Task: estimate the r²SCAN result for monoclinic Cu₂GeSeS₂ (Cc).
Answer: energy of mixing from Cu2GeSe3 and Cu2GeS3 in the Cc structure 11.47 meV/atom

Q: What does SOGGA give for a (1 1 0) slab of tetragonal Ga₂CuAuLa (P4/nmm) (6.5-Å-thick slab) (remark: doubtful: it includes the strain energy of another functional's geometry)?
A: The surface energy is 1.35 J/m².

Task: estimate the HSE06 result for ScTe4 (P4/mcc) (remark: doubtful: it includes the strain energy of another functional's geometry).
Answer: formation energy -0.66 eV per atom

Q: What does r²SCAN give for tetragonal UOS (P4/nmm) (remark: doubtful)?
A: The calculated band gap is 0.00 eV.

Task: estimate the PET-OMAD-S (machine-learned potential) result for monoclinic Ge₅Si (C2/m).
Answer: shear modulus (Hill average) 41.34 GPa, Young's modulus (Hill average) 103.2 GPa, Poisson's ratio (Hill average) 0.248, Vickers hardness (empirical estimate) 6.242 GPa, longitudinal speed of sound in a polycrystal 5.033 km/s and transverse speed of sound in a polycrystal 2.913 km/s

Task: estimate the r²SCAN result for substitutional cadmium on the palladium site in tetragonal PdSrGe₃ (I4mm) (1 of 5 replaced).
Answer: density of states within about 0.4 eV of the Fermi level 0.297 states/eV per atom

Q: What does r²SCAN give for Cd4ZnSeTe4 (R3m)?
A: The calculated smallest direct gap is 0.874 eV.

Q: What does GGA-PBEsol give for a (1 0 0) slab of monoclinic Ir₈Fe₃ (C2/m) (4.1-Å-thick slab)?
A: The net magnetic moment is 0.74 μB per atom.